{"compound": "Pmc2_1 AlGaN2(100) [wurtzite (11-20)] covered by Fd-3m YIr2(100)", "method": "r2SCAN+rVV10", "shortest distance across [Å]": 2.13, "interface dipole [eV]": 0.04}
{"compound": "P-4m2 AlGaAs2(100) [zincblende (110)] covered by Fd-3m MgCu2(110)", "method": "r2SCAN+rVV10", "shortest distance across [Å]": 2.35, "interface dipole [eV]": -0.43}